Simulation summary

formula & symmetry & case & method & theoretical E_gap [eV] & experimental value \\
\hline
ZnTiO₃ & C2/m, No. 12 & - & GGA-PBEsol & 2.90 & ZnTiO3 (R-3): band gap 3.1 eV \\
Sn₂GeSiO₈ & Cmmm, No. 65 & under biaxial strain of -1.5% in the (010) plane & PBE0@PBE & 4.45 & - \\
InBSb2 & R3m & at 1.5 GPa & AM05 & 0.00 & - \\
SnWO₅ & I4mm, No. 107 & - & r2SCAN+rVV10 & 2.61 & - \\